First-principles data

Crystal, Case, Method, Result
an intermediate of the gas-phase reaction Al(CH3CH(CH3)O)(CH3)2 + Si(NH2)(OSiH3)3 → Al(CH3)2(NH2) + Si(OSiH3)3(OCH(CH3)2), "singlet, with both the old and the new bonds; second reactant: a molecular model of an amino group on oxide; surface modeled: silicon oxynitride", ωB97X-D3(BJ), r(Si–O) for the bond made in the reaction 1.75 angstrom; Mayer bond order of the Si–O bond formed in the reaction 0.77
the second transition state in the aqueous cleavage of the Si-O bond of Si(OH)3-OSi(OH)3 (a cluster model of SiO2) by acetic acid, "3 further explicit waters, etchant at 1 mol/L, associative path; at this point: H transfer", B3LYP-D4/C-PCM, Si–O distance to the leaving group 1.811 angstrom; imag. freq. (abs. value) 522 1/cm